crystal  symmetry  case  method  magnetization M [Bohr magnetons per atom]
Gd3RuO7  Cmcm  -2.25% biaxial strain in the (010) plane, other dimensions held  GGA-PBEsol  2.18
TbPtP  F-43m  -  GGA-PBEsol  2.00
trigonal Zr2PdMn3Al2  P3m1  (10-10)-plane biaxial strain: +1.6%, cell clamped out of plane  GGA-PBEsol  0.99
monoclinic FeNbO4  P2/c  (001)-plane biaxial strain: +2%, cell clamped out of plane  GGA-PBEsol  0.83